Computed values

Within HSEsol, monoclinic AlGa$_6$N$_7$ (#12) is found to have a calculated smallest direct gap of 2.083 eV.
Within DFT (PBE), monoclinic NiPt$_5$Ge$_2$Si$_2$ (#8) ((001) in-plane biaxial strain of -2%) (remark: doubtful: it includes the strain energy of another functional's geometry) is found to have an energy relative to the unstrained cell of 30.69 meV/atom.
Within DFT (PBEsol), tetragonal ZnCdS$_2$ (#115) (at 4.5 gigapascals) is found to have a lowest optical phonon at the zone centre (negative if imaginary) of 57.06 cm⁻¹, a mean electronic relative permittivity of 6.224 and a long-wavelength refractive index (mean over directions) of 2.495.
tetragonal IrYKO$_4$ (#107) was studied in DFT (PBE), where its density of states within about 0.2 eV of the Fermi level equals 0.690 states/eV per atom and its largest spin moment on one atom equals 0.000 μB.
Within r2SCAN meta-GGA, orthorhombic Hf$_2$CaO$_5$ (#63) ((001) plane strained biaxially by +1.5%, remaining dimensions unchanged) is found to have an energy relative to the unstrained cell of 7.185 meV/atom and a mean in-plane stress, positive in tension of 5.542 GPa.
Within r2SCAN+D3(BJ), trigonal TiHfS$_4$ (#164) ((0001) in-plane biaxial strain of +2%) is found to have a strain normal to the (0001) plane of -0.898 %.
Within PET-OMat-S (machine-learned potential), hexagonal TiIn$_2$MnO$_6$ (#187) is found to have an elastic constant C44 of 64.26 GPa.
Within PBE+D3(BJ), TaSSe (C2) is found to have a density of 7.930 g/cm³, a mean distance to the nearest neighbour of 2.506 Å, a lattice constant a of 11.72 Å, a lattice constant b of 6.757 Å, a lattice constant c of 7.292 Å and a β of the conventional cell of 122.1 °.